{"formula": "ruthenium", "sg": "P63/mmc", "case": "N_i–S_Ru defect pair, 96-site supercell, pair separation 4.33 Å, 1 common host neighbor, N coordinated by 5 Ru", "xc": "RPBE on rescaled r²SCAN geometries", "remark": "not checked against measurements; the interaction reaches far, so further shells and periodic images may matter", "pair binding energy (positive when binding is favorable) [eV]": 0.334}
{"formula": "clean Pt(111)", "case": "surface Pt atom (bonded to 9 Pt, and to C of the adsorbate; 0.2 Å above the adsorbate-free surface's top heavy atom; one of 3 alike) beside intact adsorbed Mo(CO)6, 0.94 nm⁻² coverage", "xc": "r²SCAN on r²SCAN+rVV10 geometries", "remark": "at best metastable, as a reacted form is lower", "Pt Bader charge (ground state) [e]": -0.03, "final-state Bader charge of Pt, including the core-hole charge [e]": 0.03}
{"formula": "polar orthorhombic (Pca21) Hf0.5Zr0.5O2 with Tb on 18.8% of the cation sites and compensating vacancies on 4.69% of the O sites", "case": "stress-free, one quasi-random Hf13Zr13Tb6O61 cell, single domain, axis 1 the long one and 3 along the polarization as counted from fluorite", "xc": "HSE06 hybrid DFT", "remark": "not checked against measurements; the polar phase is strongly distorted; a more distorted form of the stress-free polar phase is lower", "elastic modulus C11 [GPa]": 313, "elastic modulus C22 [GPa]": 375, "elastic modulus C33 [GPa]": 369, "elastic modulus C23 [GPa]": 129, "elastic modulus C13 [GPa]": 99, "elastic modulus C12 [GPa]": 126}
{"formula": "the gas-phase protolysis RuF5 + HCl → RuClF4 + HF", "xc": "ωB97X-D3(BJ)", "interatomic distance R(Ru-Cl) of the newly created bond in the first product [Å]": 2.14, "Mayer bond index for the Ru-Cl bond formed in the first product": 1.23, "q_Ru (Hirshfeld, product 1) [e]": 0.91, "d(H–F) of the new bond in the second product [Å]": 0.93, "Mayer bond order between the newly bonded H and F atoms in the second product": 0.97}
{"formula": "O vacancy near the interface of orthorhombic Hf0.5Zr0.5O2(100) on amorphous Al2O3", "case": "0.8 Å into the orthorhombic Hf0.5Zr0.5O2 from interface 1, at a site bonded to 1 Al + 1 Hf + 1 Zr", "xc": "r2SCAN meta-GGA", "remark": "one site in one model; the same calculation in HSE06 missed its lab check", "ε(+2/+1) above the valence band of orthorhombic-phase Hf0.5Zr0.5O2 [eV]": 3.65, "ε(+1/0) above the valence band of orthorhombic-phase Hf0.5Zr0.5O2 [eV]": 3.90}
{"formula": "θ-TaN(0001), with a full layer of NH in the places of the next N", "case": "surface N atom (bonded to 3 Ta, and to Si of the adsorbate; 0.1 Å above the adsorbate-free surface's top heavy atom) beside the adsorbed product of the step N-H* + SiMe3(NMe2) → N-SiMe3* + HNMe2, 1.12 nm⁻² coverage", "xc": "PBEsol ΔSCF on r²SCAN+rVV10 geometries", "remark": "its lab check passed, but had no case like this; an idealized termination; the program warned about the relaxation's electronic state; the slab is probably too thin, so it may be 0.4 eV off; the product may have lower forms", "N 1s core-level binding energy relative to EF (calibrated against one experimental peak) [eV]": 396.44, "N 1s chemical shift referenced to the substrate's own N 1s line [eV]": -1.79}
{"formula": "TiTaN2", "sg": "I41/amd", "case": "platinum interstitial migration, ordered alloy", "xc": "RPBE on r²SCAN geometries", "remark": "not checked against measurements", "migration barrier Em (∥ [100]) [eV]": 1.19, "barrier to long-range 3D migration [eV]": 1.38, "solution energy at the highest saddle point, relative to bulk Pt [eV]": 9.69, "energy of the true interstitial relative to the lowest-energy configuration, in which it occupies a host site [eV]": 0.50, "migration barrier for purely interstitial diffusion, without occupying a host lattice site [eV]": 0.69}
{"formula": "gas-phase dissociative ionization e⁻ + NbF5(NCMe) → NbF5⁺ + MeCN + 2 e⁻", "case": "NCMe: acetonitrile", "xc": "ωB97M-V//ωB97X-D3(BJ)", "remark": "not checked against measurements", "reaction threshold energy from thermochemistry at 0 K [eV]": 14.08}
{"formula": "RhAl (CsCl prototype), Σ3 (111)[1-10] symmetric tilt grain boundary, Mg on Rh site", "case": "substitutional at the most open Rh site, one solute per 0.61 nm²", "xc": "r2SCAN meta-GGA", "remark": "not checked against measurements", "segregation energy relative to a substitutional site in bulk RhAl (negative = favorable segregation) [eV]": -1.26}
{"formula": "the gas-phase reaction Hf(NHtBu)(OMe)3 → Hf(OMe)3 + NHtBu", "xc": "a collision-limit estimate on PBE0-D3(BJ)", "remark": "not checked against measurements", "upper-limit estimate of log10(k∞ / s⁻¹) at T = 200 °C": -22.9, "upper-limit estimate of log10(k∞ / s⁻¹) at T = 300 °C": -15.2, "upper-limit estimate of log10(k∞ / s⁻¹) at T = 400 °C": -9.9}
{"formula": "(101) face of α-cristobalite SiO2 with 4.9 OCH3 per square nanometre", "case": "recoil ejection of SiO(CH3) from the surface, COM kick to SiO(CH3) along the outward normal, 3 Si-O bonds to slab, group's Si at depth 3.33 Å from topmost atom, A_cell = 1.63 nm², T = 0 K", "xc": "r²SCAN molecular dynamics", "remark": "not checked against measurements", "estimated outward kinetic energy of the ejected SiO(CH3) after a recoil of 31.68 eV [eV]": 6.16, "estimated outward kinetic energy of the ejected SiO(CH3) after a recoil of 35.42 eV [eV]": 12.35}
{"formula": "β-gallium(III) oxide", "sg": "C2/m", "case": "Li_i–Be_Ga center, charge +1, spin 1/2, on the Ga site with 4 O at a mean 1.84 Å, about Cs symmetry, nucleus: O with 4 Ga at 1.89 to 2.11 Å, 2.63 Å from the atom with the most spin, mean of 2 alike", "xc": "r²SCAN on HSE06 geometries", "remark": "in a test radical the isotropic part was over 25% off the all-electron value", "isotropic ¹⁷O hyperfine constant A_iso [MHz]": -7.58, "anisotropic part b of the ¹⁷O hyperfine interaction (A∥ = a_iso + 2b) [MHz]": -8.96}